DFT results

[r2SCAN+rVV10] Pca2_1 ZrO2 (001) slab in vacuum (8 cation layers), P along c, adsorption of 1 OH⁻ on the P+ surface and 1 H⁺ on the P− surface per 27 Å² (remark: not checked against measurements): mean cation Bader charge in cation layer 1 (counted from the polarization's positive face) = 2.64 e, mean cation Bader charge in cation layer 2 (counted from the polarization's positive face) = 2.68 e, mean cation Bader charge in cation layer 3 (counted from the polarization's positive face) = 2.68 e, mean cation Bader charge in cation layer 4 (counted from the polarization's positive face) = 2.68 e, mean cation Bader charge in cation layer 5 (counted from the polarization's positive face) = 2.68 e, mean cation Bader charge in cation layer 6 (counted from the polarization's positive face) = 2.68 e
[r2SCAN+rVV10] a free-standing (100) film of 6 cation layers cut from antipolar orthorhombic (Pbca) HfO2, indexed on a 10.0 × 5.2 × 5.0 Å cell, with 2 × (O replaced by NH) on each face per 26 Å² cell (remark: not checked against measurements): mean cation Bader charge in cation layer 1 (counted from the surface, mean of both faces) = 2.50 e, mean cation Bader charge in cation layer 2 (counted from the surface, mean of both faces) = 2.61 e, mean cation Bader charge in cation layer 3 (counted from the surface, mean of both faces) = 2.66 e
[r2SCAN+rVV10] Pca2_1 Hf0.5Zr0.5O2 (001) slab in vacuum (8 cation layers), polar axis along c, alternating Hf/Zr layers, substitution of 2 F for one O, 2 per face per 26 Å² cell, face polarity labels taken from the as-cut slab (remark: not checked against measurements; the film left that phase as it relaxed, and what it became depends on the search): mean cation Bader charge in cation layer 1 (counted from the polarization's positive face) = 2.77 e, mean cation Bader charge in cation layer 2 (counted from the polarization's positive face) = 2.66 e, mean cation Bader charge in cation layer 3 (counted from the polarization's positive face) = 2.66 e, mean cation Bader charge in cation layer 4 (counted from the polarization's positive face) = 2.66 e, mean cation Bader charge in cation layer 5 (counted from the polarization's positive face) = 2.66 e, mean cation Bader charge in cation layer 6 (counted from the polarization's positive face) = 2.66 e